| Crystal | Symmetry | System | Functional | Remark | Result |
|---|---|---|---|---|---|
| NbN (niobium(III) nitride) | P-6m2 | F at an interstitial site (F_{i}), F absorbed from F2 gas into its preferred site, coordinated to 3 Nb and 6 N | PBEsol on rescaled r²SCAN geometries | not checked against measurements | dissolution energy neglecting zero-point vibrations 0.94 eV; energy of solution corrected for zero-point vibrations using r2SCAN frequencies 1.02 eV |
| interstitial Mn in amorphous HfO2 | - | defect charge +2, EF at mid-gap, mean over cells (lowest-energy site in each) | r²SCAN+rVV10 on r²SCAN geometries | not checked against measurements; a learned potential made the glass; the glass settled further in some cells | E_sol (ref. bulk Mn) -1.02 eV; solution energy relative to a free Mn atom -4.48 eV |
| Pt (platinum) | Fm-3m | P at an interstitial site (P_{i}), ground-state site, P–Pt coordination number 6, phosphorus uptake from PH3 with H2 evolution | r2SCAN | not checked against measurements; run without spin, though r2SCAN would give the crystal moments | dissolution energy neglecting zero-point vibrations 0.52 eV; solution energy E_sol including zero-point energy 0.36 eV |
| NbC (niobium(IV) carbide) | Fm-3m | vanadium at an interstitial site | PBEsol on r²SCAN geometries | not checked against measurements; the ideal crystal is unstable in this method | dissolution energy of V, referenced to bulk V 6.49 eV |